Simulation summary

## 1T-GeS2
HSE06+D3(BJ) results
calculated energy gap: 1.47 eV
measured: GeS2 (amorphous): optical gap = 3.07 eV (298 K, Tauc gap)

## NaAsTi2O6 (C2/m)
MACE-MPA-0 (machine-learned potential) results
formation energy per atom: -2.42 eV/atom